Computed values

Task: estimate the HSE06 ΔSCF on r²SCAN+rVV10 geometries result for an O atom (bonded to C and Si, and to Hf of the surface) of intact adsorbed SiMe3(OEt) on a-HfO2 with OH coverage of 6.7 nm⁻² (coverage 0.84 per nm²) (remark: not checked against measurements; one small patch, and a learned potential made the glass).
Answer: core-level O 1s binding-energy shift (relative to O bonded to C and Si in gaseous SiMe3(OEt)) -0.21 eV

Q: What does r²SCAN ΔSCF on r²SCAN+rVV10 geometries give for an O atom (in a molecule with no bond to the surface; bonded to C; accepting 2 H bonds from O) of intact adsorbed hexafluoroacetylacetone (enol) on a-SiO2 with OH coverage of 4.1 nm⁻² (coverage 0.69 per nm²) (remark: not checked against measurements; one small patch, and a learned potential made the glass; the surface is metastable, as it has a lower form)?
A: The core-level O 1s binding-energy shift (relative to O bonded to C in gaseous Hhfac) is -0.45 eV, the initial-state part of the O 1s shift (relative to O bonded to C in gaseous Hhfac) is 0.35 eV and the final-state (screening) part of the O 1s shift (relative to O bonded to C in gaseous Hhfac) is -0.80 eV.

Q: What does LAK ΔSCF on r²SCAN geometries give for an O atom (neighbours Ga at 1.82 Å (which has 4 O), Zn at 2.04 Å (5 O), In at 2.10 Å (5 O)) in InGaZnO4 (amorphous) (defect-free, quenched sample 5) (remark: not checked against measurements; a learned potential made the glass)?
A: The O 1s core-level binding energy shift relative to the O average in the defect-free film is -0.17 eV.

Task: estimate the HSE06 ΔSCF on r²SCAN geometries result for Ga on Hf's site next to Si on Hf's site in HfZrO4 [Pc] (polar orthorhombic phase, Hf and Zr in alternate (001) planes, charge -1, atom: O with 1 Si at 1.66 Å, 1 Ga at 1.93 Å and 1 Zr at 2.23 Å, 1.7 Å from the defect) (remark: such values missed their lab check).
Answer: O 1s binding energy shift with respect to the corresponding site in the pristine bulk 0.92 eV and ΔEB(O 1s) relative to the perfect-crystal O site average 0.67 eV

Task: estimate the LAK ΔSCF on r²SCAN geometries result for an O atom (neighbours Ga at 1.85 Å (which has 4 O), Ga at 1.91 Å (5 O), In at 2.27 Å (6 O)) in amorphous indium gallium zinc oxide with an atomic ratio of In:Ga:Zn = 2:2:1 (defect-free, quenched sample 5) (remark: not checked against measurements; a learned potential made the glass).
Answer: O 1s core-level binding energy shift relative to the O average in the defect-free film 0.43 eV

Q: What does LAK ΔSCF on r²SCAN geometries give for an O atom (bonded to 3 Hf at 2.01 to 2.27 Å; 1.7 Å from the defect's centre; 3.5 Å into the amorphous HfO2 from the electrode's outer plane) at an O vacancy (2.0 Å into the amorphous HfO2 from the electrode's outer plane) in a stack of amorphous HfO2 capacitor with TiN(001) electrodes (remark: atoms' shifts narrowly missed their lab check; one small model of the interface; the stack has a lower, rebuilt form)?
A: The defect-induced shift in the O 1s binding energy of the same atom is 0.58 eV.

Q: What does HSE06 ΔSCF on r²SCAN geometries give for an O atom (of a hydroxyl; neighbours Ga at 1.88 Å (which has 4 O), Zn at 2.03 Å (3 O), In at 2.30 Å (6 O); H at 1.033 Å; 1.03 Å from the defect) at interstitial H (charge -1; as a hydroxyl; nearest metals Ga at 2.3 Å, Zn at 2.4 Å, Zn at 2.5 Å, Ga at 2.6 Å and In at 2.8 Å) in amorphous indium gallium zinc oxide with an atomic ratio of In:Ga:Zn = 1:1:2 (remark: a learned potential made the glass; metals trap two of the electrons, and in HSE06 such forms are almost never as stable as charge +1; includes a lasting rearrangement of the glass; without the cell's charged background, about 0.2 eV higher per unit of positive charge)?
A: The O 1s core-level binding energy shift relative to the O average in the defect-free film is 1.53 eV.

Task: estimate the PBEsol ΔSCF on r²SCAN geometries result for v_O in α-beryllium monoxide (charge +2, atom: O with 4 Be at 1.55 to 1.69 Å, 2.7 Å from the defect) (remark: such values missed their lab check).
Answer: O 1s XPS chemical shift relative to the defect-free host 1.47 eV

Task: estimate the PBEsol ΔSCF on HSE06 geometries result for an O atom (bonded to 3 Hf at 2.02 to 2.33 Å; 2.8 Å into the amorphous HfSiO4 from the interface) in a stack of HfSiO4-covered Si(001) (remark: atoms' shifts narrowly missed their lab check; one small model of the interface).
Answer: EB − ⟨EB⟩ for O 1s (average taken inside the amorphous HfSiO4) -1.00 eV, O 1s binding-energy shift in the initial-state approximation, referenced to the mean line inside the amorphous HfSiO4 layer -0.19 eV and ΔBE(O 1s) from final-state screening (vs. a-HfSiO4 interior average) -0.81 eV

Task: estimate the RPBE ΔSCF on r²SCAN+rVV10 geometries result for an O atom (in CO; bonded to C) of reacted Cr(CO)6 (split into C5CrO5 (on Ru) and CO (on Ru)) on (2×2)-O_hcp/Ru(0001) at θ_O = 0.25 (coverage 0.99 per nm²) (remark: not checked against measurements; other products may be lower).
Answer: O 1s core-level shift (CLS) from O bound to C in gas-phase Cr(CO)6 after conversion to the vacuum scale by adding the adsorbate-free surface's work function -2.96 eV

Task: estimate the r²SCAN ΔSCF result for the Al_Ga–Ga_i complex in monoclinic gallium sesquioxide (charge +1, on the Ga site with 4 O at 1.84 to 1.87 Å, atom: O with 1 Al at 1.72 Å and 2 Ga at 1.85 to 1.92 Å, 1.7 Å from the defect) (remark: such values missed their lab check).
Answer: O 1s binding energy shift with respect to the corresponding site in the pristine bulk 0.43 eV, ΔEB(O 1s) relative to the perfect-crystal O site average 0.55 eV, O 1s BE shift due to initial-state effects, relative to the same lattice site in the pristine bulk 0.16 eV and ΔEB(O 1s) due to final-state effects (vs. the same site in the pristine host) 0.27 eV

Q: What does PBEsol ΔSCF on r²SCAN geometries give for an O atom (bonded to 3 Hf at 1.98 to 2.27 Å; 4.3 Å into the amorphous HfO2 from the electrode's outer plane) in a stack of amorphous HfO2 between Ti3AlC(001) electrodes (remark: atoms' shifts narrowly missed their lab check; one small model of the interface; the stack's own moments are left out; the shift's zero is unsure by a few tenths of an eV)?
A: The O 1s peak shift toward higher binding energy from the average position in a-HfO2 at 3 to 5.5 Å from the metal surface is -0.32 eV, the initial-state term of ΔEB(O 1s) relative to the mean EB at 3–5.5 Å from the metal in the a-HfO2 is -0.33 eV and the O 1s binding-energy shift due to final-state effects (reference: average line in amorphous HfO2, 3 to 5.5 Å from the metal) is 0.01 eV.

Task: estimate the r²SCAN ΔSCF on r²SCAN+rVV10 geometries result for an O atom (in H2O; bonded to 2 H, and to Ir of the surface; donating an H bond to O) of reacted H2O2 (split into H2O (on Ir) and O (on Ir)) on clean (111) surface of iridium (coverage 0.98 per nm²) (remark: not checked against measurements; other products may be lower).
Answer: O 1s XPS chemical shift with respect to O bonded to H and O in H2O2 gas, with the work function of the surface before adsorption added -2.09 eV, initial-state part of the O 1s shift (relative to O bonded to H and O in gaseous H2O2, after adding the adsorbate-free surface's work function) 1.14 eV and final-state (screening) part of the O 1s shift (relative to O bonded to H and O in gaseous H2O2, after adding the adsorbate-free surface's work function) -3.23 eV

Q: What does PBEsol ΔSCF on r²SCAN geometries give for In on Sn's site in rutile SnO2 [P42/mnm] (charge -1, atom: O with 2 Sn at 2.01 to 2.03 Å and 1 In at 2.15 Å, 2.1 Å from the defect) (remark: such values missed their lab check)?
A: The O 1s XPS chemical shift relative to the defect-free host is -0.74 eV.

Task: estimate the HSE06 ΔSCF on r²SCAN geometries result for an O atom (neighbours Ga at 1.89 Å (which has 5 O), Zn at 1.94 Å (4 O), Zn at 2.07 Å (5 O), In at 2.21 Å (5 O); 3.53 Å from the defect) at interstitial H (charge -1; as H on metal; nearest metals In at 1.9 Å, In at 1.9 Å, In at 2.8 Å, Zn at 3.0 Å and Zn at 3.2 Å) in amorphous indium gallium zinc oxide with an atomic ratio of In:Ga:Zn = 5:1:6 (remark: not checked against measurements; a learned potential made the glass; usually not the lowest form at this charge; without the cell's charged background, about 0.2 eV higher per unit of positive charge).
Answer: O 1s core-level binding energy shift relative to the O average in the defect-free film 0.17 eV

Q: What does HSE06 ΔSCF give for an O atom (bonded to 2 Si at 1.62 to 1.66 Å with an angle of 126°; 0.1 Å into the Si from the interface) in a stack of (111)Si/SiO2 structure (model no. 2) (remark: atoms' shifts narrowly missed their lab check; one small model of the interface; includes this model's interface dipole)?
A: The EB − ⟨EB⟩ for O 1s (average taken inside the amorphous SiO2) is -1.32 eV.

Q: What does HSE06 ΔSCF give for an O atom (bonded to 1 H at 0.99 Å and 2 Si at 1.74 to 1.88 Å; bonded to the added H; 1.1 Å into the amorphous SiO2 from the interface) at interstitial H (charge +1; 1.3 Å into the amorphous SiO2 from the interface) in a stack of SiO2 on Si0.75Ge0.25(110) strained to Si (remark: atoms' shifts narrowly missed their lab check; one small model of the interface)?
A: The O 1s XPS peak shift toward higher binding energy from the average position inside the amorphous SiO2 before the defect is introduced is 2.13 eV.

Q: What does LAK ΔSCF on r²SCAN geometries give for an O atom (bonded to 1 Hf at 2.01 Å and 2 W at 2.02 to 2.09 Å; 2.6 Å from the defect's centre; 1.6 Å into the monoclinic HfO2(010) from the electrode's outer plane) at interstitial N (1.7 Å into the monoclinic HfO2(010) from the electrode's outer plane) in a stack of W(110)/m-HfO2(010)/W(110) MIM structure with 5.6 added oxygen atoms per nm² (remark: atoms' shifts narrowly missed their lab check; one small model of the interface; atoms move off their sites; the shift's zero is unsure by a few tenths of an eV)?
A: The O 1s BE shift (zero at the mean line of defect-free monoclinic HfO2(010), 3–5.5 Å from the metal) is -0.93 eV.

Q: What does LAK ΔSCF on r²SCAN geometries give for an O atom (neighbours Ga at 1.88 Å (which has 3 O), Zn at 1.95 Å (4 O), Zn at 2.01 Å (4 O), In at 2.39 Å (5 O); 2.67 Å from the defect) at an O vacancy holding one H (charge -1; as H on metal; the missing O was bonded to 1 In, 1 Ga and 1 Zn; nearest metals Ga at 2.0 Å, In at 2.1 Å, Zn at 2.4 Å, In at 3.2 Å and Zn at 3.5 Å) in amorphous In-Ga-Zn oxide (In:Ga:Zn = 1:1:4) (remark: not checked against measurements; a learned potential made the glass; it may ionize in a larger cell; metals trap two of the electrons, and in HSE06 such forms are almost never as stable as charge +1; without the cell's charged background, about 0.2 eV higher per unit of positive charge)?
A: The O 1s core-level binding energy shift relative to the O average in the defect-free film is -0.18 eV.

Task: estimate the r²SCAN ΔSCF result for an O atom (of a hydroxyl; neighbours Zn at 1.90 Å (which has 4 O), In at 2.10 Å (6 O); H at 1.011 Å; 1.01 Å from the defect) at interstitial H (charge -1; as a hydroxyl; nearest metals Zn at 2.3 Å, Zn at 2.4 Å, In at 2.5 Å, In at 2.7 Å and In at 3.3 Å) in amorphous indium gallium zinc oxide with an atomic ratio of In:Ga:Zn = 2:1:2 (remark: a learned potential made the glass; metals trap two of the electrons, and in HSE06 such forms are almost never as stable as charge +1; includes a lasting rearrangement of the glass; without the cell's charged background, about 0.2 eV higher per unit of positive charge).
Answer: O 1s core-level binding energy shift relative to the O average in the defect-free film 0.34 eV

Q: What does PBEsol ΔSCF on HSE06 geometries give for an O atom (bonded to 3 Al at 1.71 to 1.87 Å; 2.7 Å from the defect's centre; 5.2 Å into the amorphous Al2O3 from the interface at the Ga face (0001) of Al0.25Ga0.75N) at an O vacancy (charge +1; spin moment 1 μB; 3.2 Å into the amorphous Al2O3 from the interface at the N face (000-1) of Al0.25Ga0.75N) in a stack of Al2O3/Al0.25Ga0.75N(0001) stack (remark: atoms' shifts narrowly missed their lab check; one small model of the interface; the glass has partly ordered; the mean of any spin-split line)?
A: The defect-induced shift in the O 1s binding energy of the same atom is 0.64 eV.

Task: estimate the HSE06 ΔSCF on r²SCAN+rVV10 geometries result for an O atom (in C7H7O; bonded to C, and to Si of the surface) of reacted benzaldehyde (turned into C7H7O (with H from the slab, on Si)) on H–Si(100)(2×1) with one Si–H bond per dimer atom (coverage 0.85 per nm²) (remark: not checked against measurements; other products may be lower).
Answer: core-level O 1s binding-energy shift (relative to O bonded to C in gaseous benzaldehyde) -1.16 eV

Task: estimate the PBEsol ΔSCF on HSE06 geometries result for an O atom (bonded to 3 Al at 1.78 to 1.89 Å; 2.9 Å from the defect's centre; 5.3 Å into the amorphous Al2O3 from the interface) at an O vacancy with added Cl (charge +1; 5.2 Å into the amorphous Al2O3 from the interface) in a stack of amorphous InGaZnO4 capped with amorphous Al2O3 (remark: atoms' shifts narrowly missed their lab check; one small model of the interface; the band offset between the layers probably has the wrong sign).
Answer: O 1s XPS peak shift toward higher binding energy from the average position inside the amorphous InGaZnO4 before the defect is introduced 1.25 eV, initial-state O 1s CLS vs. the mean line of the defect-free a-InGaZnO4 interior -0.06 eV and O 1s binding energy shift arising from final-state effects, relative to the average line inside the amorphous InGaZnO4 in the absence of the defect 1.31 eV

Q: What does r²SCAN ΔSCF on r²SCAN+rVV10 geometries give for an O atom (bonded to H and C, and to Al of the surface) of intact adsorbed EtOH on bare (0001) surface of α-Al2O3 (coverage 0.73 per nm²) (remark: not checked against measurements)?
A: The core-level O 1s binding-energy shift (relative to O bonded to H and C in gaseous EtOH) is 1.12 eV, the initial-state part of the O 1s shift (relative to O bonded to H and C in gaseous EtOH) is 2.44 eV and the final-state (screening) part of the O 1s shift (relative to O bonded to H and C in gaseous EtOH) is -1.32 eV.